First-principles data

Q: What does HSE06 ΔSCF on r2SCAN+rVV10 geometries give for a Si atom (in C4H12N2Si; bonded to 2 N, and to N of the surface) of the adsorbed product of the step N-SiH(NMe2)2* + H → N-Si(NMe2)2* + H2 (earlier: SiH(NMe2)3 binds at N-H and loses NMe2 as HNMe2) on (0001) face of beta-Si₃N₄ bearing 6.0 NH₂ and 6.0 NH species per square nanometre (surface concentration Γ = 0.67 nm⁻²) (remark: not checked against measurements; the product may have lower forms)?
A: The Si 2p3/2 XPS binding-energy shift relative to Si bonded to H and 3 N in SiH(NMe2)3 vapour is -1.35 eV.

Task: estimate the r2SCAN ΔSCF on r2SCAN+rVV10 geometries result for a Si atom (in C2H6ClSi; bonded to 2 C and Cl, and to O of the surface) of reacted SiMe2Cl2 (split into C2H6ClSi (on Hf and O) and Cl (on Hf)) on HfO₂(-111) (monoclinic, hydroxylated, 2.3 terminal OH nm⁻² + 2.3 bridging OH nm⁻²) (surface concentration Γ = 0.76 nm⁻²) (remark: not checked against measurements; other products may be lower).
Answer: core-level Si 2p3/2 binding-energy shift (relative to Si bonded to 2 C and 2 Cl in gaseous SiMe2Cl2) -1.43 eV, initial-state part of the Si 2p3/2 shift (relative to Si bonded to 2 C and 2 Cl in gaseous SiMe2Cl2) -0.43 eV and final-state (screening) part of the Si 2p3/2 shift (relative to Si bonded to 2 C and 2 Cl in gaseous SiMe2Cl2) -1.00 eV